Calculated properties

- Co<sub>12</sub>TaW<sub>2</sub> [I4/m]: PBEsol ΔE<sub>f</sub> -0.03 eV/atom